Calculated properties

We ran ωB97M-V/SMD//B3LYP-D4 with 12 explicit outer waters on [Co(NH3)3(H2O)3]²⁺(aq) (octahedral coordination, spin quartet) and found that its total IAO charge on the outer water molecules is 0.31 e.
We ran LAK on r2SCAN geometries on InAs (space group F-43m) doped with 5.6×10²⁰ cm⁻³ Ge occupying 3.12% of the In sublattice (neutral dopant repeated periodically, cell clamped at the dopant-free r2SCAN+rVV10 lattice, SO coupling ignored) (remark: the same calculation in HSE06 missed its lab check) and found that its calculated electron-induced band gap change in the pristine host (jellium model, equal carrier density) is -0.007 eV.
When a Ga monovacancy in beta-Ga2O3 (4-fold O-coordinated Ga site, mean distance 1.84 Å, total magnetic moment 2 μB for q = -1 and 1 μB for q = -2, metastable configuration for q = -1) is calculated with r2SCAN meta-GGA (remark: one charge is never the lowest (negative U)), the configuration coordinate displacement ΔQ for the -1/-2 transition is 2.05 amu^½ Å and the largest shift in atomic position between the relaxed -1 and -2 charge states is 0.12 Å.
We ran rev-vdW-DF2//r2SCAN+rVV10 on the reaction BuSH → SBu* + H* (by S-H scission, opening one of the surface's Si-Si bonds; BuSH = butanethiol) on Si(100)-(2×1), with one H on each dimer atom (1.18 nm² cell) (remark: not checked against measurements) and found that its ΔEr for forming the adsorbed products from the non-interacting reactants is -0.83 eV.
When a system of two uncharged S atoms in free space (lowest electronic state found, unrestricted calculation) is calculated with scalar-relativistic CCSD(T) (remark: unlike r2SCAN's), the 2M_S at R = 0.4 Å is 2, the 2M_S at R = 0.45 Å is 2, the 2M_S at R = 0.5 Å is 2, the 2M_S at R = 0.6 Å is 2 and the 2M_S at R = 0.7 Å is 2.
We ran scalar-relativistic CCSD(T) on a free pair of neutral boron and rhodium atoms (lowest-energy electronic solution found, head-on encounter, energy as ECM) (remark: not checked against measurements) and found that its closest-approach distance at 1000 eV is 0.3823 Å and its closest-approach distance at 3000 eV is 0.2429 Å.
We ran r2SCAN-D4//ωB97X-D3(BJ) on the gas-phase ion-pair formation e⁻ + BBr3(PMe3) → BBr3⁻ + PMe3⁺ + e⁻ (remark: not checked against measurements) and found that its thermodynamic energy threshold E_thr at 0 K is 8.02 eV.
When an extra Mo atom in fluorosilicate glass (SiOF) with 7% F (charge state 0, averaged over the lowest-energy site in each cell) is calculated with r2SCAN meta-GGA (remark: not checked against measurements; the glass is a bond-switching model; the glass settled further in some cells), the solution energy referenced to bulk Mo is 4.75 eV and the solution energy relative to a free molybdenum atom is -0.86 eV.
We ran r2SCAN+rVV10//rev-vdW-DF2 on SiH3N(C(CH3)(NCH(CH3)2))(CH(CH3)2)* on Co/Si-terminated CoSi(100) (remark: the same calculation in rev-vdW-DF2 missed its lab check; some starts fell apart, so it may be short-lived; the slab's lower magnetic state isn't used) and found that its binding energy to the surface (negative if bound) is -2.86 eV and its ΔE_form (ref. CH4(g), NH3(g), SiH4(g), H2(g)) is 4.54 eV.
We ran spin-polarized r2SCAN+rVV10 on geometries relaxed without spin on (0001)-oriented wurtzite Al0.67Sc0.33N between shorted (111)-oriented platinum electrodes (8 cation planes thick, ordered alloy with zigzag chains of the rarer cation, fcc Pt strained to fit the film, abrupt single-domain model, with 2/3 N added for each outermost cation at its top interface) (remark: not checked against measurements; an electrode reconstructed) and found that its ΔE (Pup state minus P_down state) is -0.71 J/m².
We ran r2SCAN+rVV10 on the etch step Br2(g) → Br (on 1 Mg) + Br (on 1 O) (Br2 breaking its Br-Br bond) on bare MgO(100) (1.41 nm² cell) and found that its E_HOMO − E_vac of the slab before reaction is -5.46 eV, its lowest unoccupied orbital energy of the initial slab on the absolute vacuum scale is -1.39 eV and its change Δp in the outward component of the cell's electric dipole moment from the starting surface to the activated complex is -0.90 e Å.
When the removal of one surface atom as HfF4(g) on rearranged F-containing amorphous HfO2 after adsorption of 5.0 HF/nm² (1.20 nm² surface cell) is calculated with HSE06//r2SCAN+rVV10 (remark: not checked against measurements; a rebuilt layer, which a real surface needn't reach; an upper bound; one patch of a glass that a learned potential made), the energy cost of removal at the easiest site found, with any ligands abstracted from the surface is 3.67 eV.
When the reaction Zn* + 2 HCl(g) + 2 PMe3(g) → Zn vacancy holding 2 H + ZnCl2(PMe3)2(g) at a top Zn atom (originally bonded to 3 O) on bare (10-10) surface of wurtzite ZnO (1.34 nm² surface cell) is calculated with ωB97M-V//r2SCAN+rVV10 (remark: not checked against measurements), the overall ΔE per removed atom is -3.24 eV.
We ran rev-vdW-DF2 on B atom transfer from adsorbed BBB to the Si-terminated CoSi2(111) surface, leaving B2* (remark: not checked against measurements; a pose that displaces a surface atom is lower) and found that its ΔrE for separately adsorbed species is -0.23 eV.
When polar orthorhombic (Pca21) ZrO2 with Cd on 9.38% of the cation sites and compensating vacancies on 4.69% of the O sites (stress-free, one quasi-random Zr29Cd3O61 cell, single domain, axis 1 the long one and 3 along the polarization as counted from fluorite) is calculated with HSE06 hybrid DFT (remark: not checked against measurements; the polar phase is strongly distorted), the piezoelectric coefficient e33 is 0.78 C/m2, the piezoelectric coefficient e31 is 0.71 C/m2, the piezoelectric coefficient e32 is -0.71 C/m2, the piezoelectric coefficient e15 is 0.29 C/m2 and the piezoelectric coefficient e24 is 0.67 C/m2.
When the reaction MoCl5 → MoCl4* + Cl* at a full inhibitor layer of bis(dimethylamino)dimethylsilane (bound by SiMe2(NMe2)2 + H* → SiC4H12N* + C2H7N; 2.3 per nm²) on hydroxylated ZrO2(-111) in the monoclinic phase, with 4.5 bridging OH/nm² (1.33 nm² supercell) is calculated with r2SCAN+rVV10 (remark: not checked against measurements; from a constrained structure, not a true saddle; the reference layer relaxed to a lower form), the apparent barrier (transition state vs. separated reactants) is 3.19 eV, the activation barrier relative to the adsorbed state is 3.63 eV and the shift of the transition-state energy by the inhibitor, inhibited less uninhibited surface, each at its best site is 6.13 eV.